Calculated properties

Calculations on the third intermediate in the aqueous cleavage of the Si-O bond of Si(NH2)2(OH)-OSiH3 (a cluster model of silicon oxynitride) by water (helped by NH3) (3 further explicit waters, etchant at 1 mol/L, associative path; at this point: adduct) with ωB97M-V/SMD//B3LYP-D4 yield a bond order (Wiberg) of the Si–O linkage to the departing fragment of 0.59, an IAO-derived charge of the silicon center of 1.80 e and a net atomic charge of the leaving O from IAO population analysis of -1.03 e. With ωB97M-V/SMD//B3LYP-D4, we obtain for the second intermediate in the aqueous cleavage of the Si-O bond of Si(OH)3-OH by water (helped by F⁻) (3 further explicit waters, etchant at 1 mol/L, associative path; at this point: adduct) a bond order (Wiberg) of the Si–O linkage to the departing fragment of 0.35, an IAO-derived charge of the silicon center of 1.87 e and a net atomic charge of the leaving O from IAO population analysis of -0.73 e. Calculations on the 2nd intermediate of HF$_{2}$⁻ with NH$_{4}$⁺ cleaving the Si–O bond of Si(OSiH$_{3}$)(OH)F–OSiH$_{3}$ (cluster model, SiO$_{2}$) in aqueous solution (3 further explicit waters, etchant at 1 mol/L, its parts already together, associative path; at this point: adduct) with ωB97M-V/SMD//B3LYP-D4 yield a bond order (Wiberg) of the Si–O linkage to the departing fragment of 0.41, an IAO-derived charge of the silicon center of 1.96 e and a net atomic charge of the leaving O from IAO population analysis of -0.88 e. Calculations on the third transition state in the aqueous cleavage of the Si-O bond of SiF3-OHf(OH)3 (a cluster model of a silicate of Hf) by F⁻ (3 further explicit waters, etchant at 1 mol/L, associative path; at this point: Si-O forms and H transfer) with ωB97M-V/SMD//B3LYP-D4 yield a bond order (Wiberg) of the Si–O linkage to the departing fragment of 0.62, an IAO-derived charge of the silicon center of 2.04 e, a net atomic charge of the leaving O from IAO population analysis of -0.84 e and a WBI of the forming Si–O bond of 0.06. With ωB97M-V/SMD//B3LYP-D4, we obtain for the first transition state in the aqueous cleavage of the Si-O bond of SiF3-OSi(OH)3 (a cluster model of SiO2) by acetic acid (3 further explicit waters, etchant at 1 mol/L, associative path; at this point: Si-O forms) a bond order (Wiberg) of the Si–O linkage to the departing fragment of 0.76, an IAO-derived charge of the silicon center of 2.08 e, a net atomic charge of the leaving O from IAO population analysis of -1.02 e and a WBI of the forming Si–O bond of 0.22. Calculations on the third TS in the Si-O bond-breaking reaction between HF$_{2}$⁻(aq) and the SiO$_{2}$ model cluster Si(OSiH$_{3}$)F$_{2}$-OSiH$_{3}$ (1 further explicit water, etchant at 1 mol/L, associative path; at this point: Si-O breaks and 2 H transfers) with ωB97M-V/SMD//B3LYP-D4 yield a bond order (Wiberg) of the Si–O linkage to the departing fragment of 0.27, an IAO-derived charge of the silicon center of 1.95 e and a net atomic charge of the leaving O from IAO population analysis of -0.84 e. Calculations on the fourth transition state in the aqueous cleavage of the Si-O bond of Si(NH2)(OH)2-OSiH3 (a cluster model of silicon oxynitride) by two HF (3 further explicit waters, etchant at 1 mol/L, its parts already together, associative path; at this point: Si-O breaks) with ωB97M-V/SMD//B3LYP-D4 yield a bond order (Wiberg) of the Si–O linkage to the departing fragment of 0.13, an IAO-derived charge of the silicon center of 1.93 e and a net atomic charge of the leaving O from IAO population analysis of -0.89 e. Calculations on the transition state in the aqueous cleavage of the Si-O bond of Si(C(CH3)3)(CH3)2-OSiH3 (a cluster model of a silylated oxide or low-k film) by water (3 further explicit waters, in pure water, direct path with no adduct; at this point: Si-O forms, Si-O breaks and 4 H transfers) with ωB97M-V/SMD//B3LYP-D4 yield a bond order (Wiberg) of the Si–O linkage to the departing fragment of 0.10, an IAO-derived charge of the silicon center of 1.49 e, a net atomic charge of the leaving O from IAO population analysis of -1.09 e and a WBI of the forming Si–O bond of 0.49. With ωB97M-V/SMD//B3LYP-D4, we obtain for the third transition state in the aqueous cleavage of the Si-O bond of Si(CH2CH2CF3)(OH)2-OSiH3 (a cluster model of a low-k film or a silane's monolayer) by HF (3 further explicit waters, etchant at 1 mol/L, associative path; at this point: Si-O breaks) a bond order (Wiberg) of the Si–O linkage to the departing fragment of 0.17, an IAO-derived charge of the silicon center of 1.87 e and a net atomic charge of the leaving O from IAO population analysis of -0.88 e. With ωB97M-V/SMD//B3LYP-D4, we obtain for the first transition state in the aqueous cleavage of the Si-O bond of Si(CH3)2(OH)-OSi(OH)3 (a cluster model of a low-k organosilicate) by HF with H3PO4 (3 further explicit waters, etchant at 1 mol/L, its parts already together, associative path; at this point: Si-F forms and 3 H transfers) a bond order (Wiberg) of the Si–O linkage to the departing fragment of 0.72, an IAO-derived charge of the silicon center of 1.69 e, a net atomic charge of the leaving O from IAO population analysis of -1.00 e and a WBI of the forming Si–F bond of 0.15. Calculations on the second intermediate in the aqueous cleavage of the Si-O bond of Si(OH)F2-OH by HF with HCl (3 further explicit waters, etchant at 1 mol/L, its parts already together, associative path; at this point: adduct) with ωB97M-V/SMD//B3LYP-D4 yield a bond order (Wiberg) of the Si–O linkage to the departing fragment of 0.43, an IAO-derived charge of the silicon center of 2.05 e and a net atomic charge of the leaving O from IAO population analysis of -0.71 e. Calculations on the second transition state in the aqueous cleavage of the Si-O bond of Si(OSiH3)(OH)2-OH (a cluster model of SiO2) by H2PO4⁻ (3 further explicit waters, etchant at 1 mol/L, associative path; at this point: H transfer) with ωB97M-V/SMD//B3LYP-D4 yield a bond order (Wiberg) of the Si–O linkage to the departing fragment of 0.47, an IAO-derived charge of the silicon center of 1.87 e and a net atomic charge of the leaving O from IAO population analysis of -0.80 e. Calculations on the intermediate in the aqueous cleavage of the Si-O bond of SiH3-OH by water (3 further explicit waters, in pure water, associative path; at this point: adduct) with ωB97M-V/SMD//B3LYP-D4 yield a bond order (Wiberg) of the Si–O linkage to the departing fragment of 0.48, an IAO-derived charge of the silicon center of 1.02 e and a net atomic charge of the leaving O from IAO population analysis of -0.92 e. With ωB97M-V/SMD//B3LYP-D4, we obtain for the second intermediate in the aqueous cleavage of the Si-O bond of Si(OH)F2-OSiH3 (a cluster model of SiO2) by HF (no further explicit waters, etchant at 1 mol/L, associative path; at this point: adduct) a bond order (Wiberg) of the Si–O linkage to the departing fragment of 0.34, an IAO-derived charge of the silicon center of 2.06 e and a net atomic charge of the leaving O from IAO population analysis of -0.81 e. With ωB97M-V/SMD//B3LYP-D4, we obtain for the fourth transition state (TS4) of water attack on the Si-O bond of the SiO$_{2}$ model cluster Si(OSiH$_{3}$)(OH)$_{2}$-OH in aqueous solution (3 further explicit waters, in pure water, associative path; at this point: Si-O breaks) a bond order (Wiberg) of the Si–O linkage to the departing fragment of 0.22, an IAO-derived charge of the silicon center of 1.91 e and a net atomic charge of the leaving O from IAO population analysis of -0.74 e. With ωB97M-V/SMD//B3LYP-D4, we obtain for the first transition state in the aqueous acid hydrolysis of the Si-O bond of Si(OH)F$_{2}$-OSiH$_{3}$ (a cluster model of SiO$_{2}$) with H$_{3}$O⁺ (4 further explicit waters, etchant at 1 mol/L, associative path; at this point: Si-O forms) a bond order (Wiberg) of the Si–O linkage to the departing fragment of 0.75, an IAO-derived charge of the silicon center of 2.02 e, a net atomic charge of the leaving O from IAO population analysis of -1.02 e and a WBI of the forming Si–O bond of 0.23. Calculations on transition state 4 for HF-mediated Si-O bond scission in SiF$_{3}$-OSiH$_{3}$, a cluster model of SiO$_{2}$, in aqueous solution (6 further explicit waters, etchant at 1 mol/L, associative path; at this point: Si-O breaks and H transfer) with ωB97M-V/SMD//B3LYP-D4 yield a bond order (Wiberg) of the Si–O linkage to the departing fragment of 0.06, an IAO-derived charge of the silicon center of 2.03 e and a net atomic charge of the leaving O from IAO population analysis of -0.91 e. Calculations on the fourth transition state in the aqueous cleavage of the Si-O bond of Si(OSiH3)F2-OSiH3 (a cluster model of SiO2) by HF2⁻ (2 further explicit waters, etchant at 1 mol/L, associative path; at this point: Si-O breaks) with ωB97M-V/SMD//B3LYP-D4 yield a bond order (Wiberg) of the Si–O linkage to the departing fragment of 0.06, an IAO-derived charge of the silicon center of 2.03 e and a net atomic charge of the leaving O from IAO population analysis of -0.91 e. Calculations on the third intermediate in the aqueous cleavage of the Si-O bond of SiF3-OZr(OH)3 (a cluster model of a silicate of Zr) by HF with H3O⁺ (3 further explicit waters, etchant at 1 mol/L, its parts already together, associative path; at this point: adduct) with ωB97M-V/SMD//B3LYP-D4 yield a bond order (Wiberg) of the Si–O linkage to the departing fragment of 0.49, an IAO-derived charge of the silicon center of 1.99 e and a net atomic charge of the leaving O from IAO population analysis of -0.83 e. Calculations on the third transition state in the aqueous cleavage of the Si-O bond of SiF3-OTi(OH)3 (a cluster model of a silicate of Ti) by HF2⁻ (3 further explicit waters, etchant at 1 mol/L, associative path; at this point: 3 H transfers) with ωB97M-V/SMD//B3LYP-D4 yield a bond order (Wiberg) of the Si–O linkage to the departing fragment of 0.51, an IAO-derived charge of the silicon center of 1.97 e and a net atomic charge of the leaving O from IAO population analysis of -0.81 e. Calculations on the third transition state in the aqueous cleavage of the Si-O bond of Si(OSiH3)2(O⁻)-OSiH3 (a cluster model of SiO2 in an alkali) by acid hydrolysis with H3O⁺ (3 further explicit waters, etchant at 1 mol/L, associative path; at this point: H transfer) with ωB97M-V/SMD//B3LYP-D4 yield a bond order (Wiberg) of the Si–O linkage to the departing fragment of 0.43, an IAO-derived charge of the silicon center of 1.87 e and a net atomic charge of the leaving O from IAO population analysis of -0.90 e. Calculations on the third transition state in the aqueous cleavage of the Si-O bond of SiF3-OTi(OH)3 (a cluster model of a silicate of Ti) by acid hydrolysis with H3O⁺ (3 further explicit waters, etchant at 1 mol/L, associative path; at this point: Si-O breaks) with ωB97M-V/SMD//B3LYP-D4 yield a bond order (Wiberg) of the Si–O linkage to the departing fragment of 0.17, an IAO-derived charge of the silicon center of 2.07 e and a net atomic charge of the leaving O from IAO population analysis of -0.60 e. Calculations on the second intermediate in the aqueous cleavage of the Si-O bond of Si(OH)F2-OSi(OH)3 (a cluster model of SiO2) by HO2⁻ (keeping its O-O bond) (3 further explicit waters, etchant at 1 mol/L, associative path; at this point: adduct) with ωB97M-V/SMD//B3LYP-D4 yield a bond order (Wiberg) of the Si–O linkage to the departing fragment of 0.55, an IAO-derived charge of the silicon center of 1.89 e and a net atomic charge of the leaving O from IAO population analysis of -1.03 e. With ωB97M-V/SMD//B3LYP-D4, we obtain for the third transition state in the aqueous cleavage of the Si-O bond of Si(OH)2F-OSi(OH)3 (a cluster model of SiO2) by water (helped by HF) (3 further explicit waters, etchant at 1 mol/L, associative path; at this point: Si-O breaks) a bond order (Wiberg) of the Si–O linkage to the departing fragment of 0.19, an IAO-derived charge of the silicon center of 1.97 e and a net atomic charge of the leaving O from IAO population analysis of -0.89 e. With ωB97M-V/SMD//B3LYP-D4, we obtain for the second intermediate in the aqueous cleavage of the Si-O bond of Si(NH2)(OH)2-OSiH3 (a cluster model of silicon oxynitride) by HF with HCl (3 further explicit waters, etchant at 1 mol/L, its parts already together, associative path; at this point: adduct) a bond order (Wiberg) of the Si–O linkage to the departing fragment of 0.44, an IAO-derived charge of the silicon center of 1.92 e, a net atomic charge of the leaving O from IAO population analysis of -0.86 e and a Wiberg bond index (WBI) for the new Si-F bond of 0.58. With ωB97M-V/SMD//B3LYP-D4, we obtain for the first intermediate in the aqueous cleavage of the Si-O bond of Si(CH3)(OH)2-OSi(OH)3 (a cluster model of a low-k organosilicate) by H2F3⁻ (3 further explicit waters, etchant at 1 mol/L, associative path; at this point: adduct) a bond order (Wiberg) of the Si–O linkage to the departing fragment of 0.63, an IAO-derived charge of the silicon center of 1.81 e, a net atomic charge of the leaving O from IAO population analysis of -1.01 e and a Wiberg bond index (WBI) for the new Si-F bond of 0.48. With ωB97M-V/SMD//B3LYP-D4, we obtain for the second transition state in the aqueous cleavage of the Si-O bond of Si(OSiH3)(CH3)2-OSiH3 (a cluster model of a low-k organosilicate) by F⁻ with NH4⁺ (3 further explicit waters, etchant at 1 mol/L, its parts already together, associative path; at this point: Si-O breaks) a bond order (Wiberg) of the Si–O linkage to the departing fragment of 0.18, an IAO-derived charge of the silicon center of 1.72 e and a net atomic charge of the leaving O from IAO population analysis of -1.02 e. With ωB97M-V/SMD//B3LYP-D4, we obtain for intermediate 2 of the aqueous Si(OH)$_{3}$-OSi(OH)$_{2}$F + HF reaction (Si-O bond breaking, cluster model of SiO$_{2}$) (3 further explicit waters, etchant at 1 mol/L, associative path; at this point: adduct) a bond order (Wiberg) of the Si–O linkage to the departing fragment of 0.37, an IAO-derived charge of the silicon center of 1.93 e, a net atomic charge of the leaving O from IAO population analysis of -0.89 e and a Wiberg bond index (WBI) for the new Si-F bond of 0.53. With ωB97M-V/SMD//B3LYP-D4, we obtain for the third transition state in the aqueous cleavage of the Si-O bond of SiF3-OSi(OH)3 (a cluster model of SiO2) by water (4 further explicit waters, in pure water, associative path; at this point: H transfer) a bond order (Wiberg) of the Si–O linkage to the departing fragment of 0.43, an IAO-derived charge of the silicon center of 2.02 e and a net atomic charge of the leaving O from IAO population analysis of -0.93 e. Calculations on the second transition state in the aqueous cleavage of the Si-O bond of Si(OH)3-OSiH3 (a cluster model of SiO2) by H3PO4 (no further explicit waters, etchant at 1 mol/L, associative path; at this point: Si-O breaks) with ωB97M-V/SMD//B3LYP-D4 yield a bond order (Wiberg) of the Si–O linkage to the departing fragment of 0.18, an IAO-derived charge of the silicon center of 1.92 e and a net atomic charge of the leaving O from IAO population analysis of -0.85 e. Calculations on the second transition state in the aqueous cleavage of the Si-O bond of Si(OH)F$_{2}$-OSi(OH)$_{3}$ (a cluster model of SiO$_{2}$) by OH⁻ with N(CH$_{3}$)$_{4}$⁺ (3 further explicit waters, etchant at 1 mol/L, its parts already together, associative path; at this point: 2 H transfers) with ωB97M-V/SMD//B3LYP-D4 yield a bond order (Wiberg) of the Si–O linkage to the departing fragment of 0.67, an IAO-derived charge of the silicon center of 1.96 e and a net atomic charge of the leaving O from IAO population analysis of -1.03 e. Calculations on the second intermediate in the aqueous cleavage of the Si-O bond of SiF3-OSi(OH)3 (a cluster model of SiO2) by water (helped by acetic acid) (3 further explicit waters, etchant at 1 mol/L, associative path; at this point: adduct) with ωB97M-V/SMD//B3LYP-D4 yield a bond order (Wiberg) of the Si–O linkage to the departing fragment of 0.56, an IAO-derived charge of the silicon center of 1.96 e and a net atomic charge of the leaving O from IAO population analysis of -1.02 e.